Computed values

formula	system	functional	remark	surface energy [J/m2]
β-CsCl	(001)-oriented surface, 3.4 Å film	DFT-PBE	doubtful: it includes the strain energy of another functional's geometry	0.09
zinc blende CdTe	(110)-oriented surface, 6.8 Å film	Stillinger-Weber (force field)	-	0.55